First-principles data

formula, symmetry, method, result, expt.
Cs2Mn2O(AsO4)2, R-3m, r²SCAN+U, maximum local magnetic moment 3.13 μ_B; magnetic polarization J 0.00 T; ferromagnetic stabilization energy relative to the lowest competing magnetic order -83 meV per magnetic atom, -
hexagonal Zr5Pb3Sn, "P63/mcm, No. 193", DFT (r2SCAN), enthalpy of formation -0.46 eV/atom, -
orthorhombic CaAuAl, "Pnma, No. 62", DFT (r2SCAN), magnetic moment 0.00 μ_B/atom, -
Zr2Ir2SnSe, I-42d, DFT (PBE), theoretical density 10.18 g/cm^3; cohesive energy 6.28 eV/atom, -
orthorhombic TlNiO3, "Pnma, No. 62", DFT (r2SCAN), magnetic moment 0.20 μ_B/atom, -
EuPdSb, Pnma, DFT (r2SCAN), maximum local magnetic moment 6.76 μ_B; magnetic polarization J 0.00 T; magnitude of the spin polarisation of the Fermi-level density of states 0.0 %; ferromagnetic stabilization energy relative to the lowest competing magnetic order -14 meV per magnetic atom, -
orthorhombic CsCuZrS3, "Cmcm, No. 63", DFT (PBE), enthalpy of formation -1.30 eV/atom, -
LaScO3, R3c, the RPA on formation and cohesion (on PBEsol's orbitals), RPA-calculated E_form -3.74 eV/atom, -
tetragonal WCr2Si6, "I4/mmm, No. 139", DFT (r2SCAN), computed electronic band gap 0.00 eV, -
Li5Mn3N4, P-42m, DFT (r2SCAN), volume per atom 9.6 Å3/atom, -
hexagonal Hf2Re3Ir, "P63/mmc, No. 194", "PBEsol, harmonic", "lowest Γ-point optical phonon frequency (PBEsol, negative if imaginary) 74 1/cm; PBEsol maximum zone-center phonon frequency without the nonanalytic term 253 1/cm; lowest phonon frequency at cell-doubling q-points (PBEsol, negative if imaginary) 39 1/cm; PBEsol frequency of the most unstable phonon mode (negative, or 0 if no mode is unstable) 0 1/cm; maximum phonon frequency (PBEsol) 253 1/cm; PBEsol mean phonon frequency ⟨ω⟩ 132 1/cm", -
rhombohedral BiFeO3, "R3c, No. 161", "r²SCAN linear response, Monte Carlo", Néel point calculated by the linear-response method 655 K, "Néel temperature = 370 °C, or 643 K (rhombohedrally distorted perovskite)"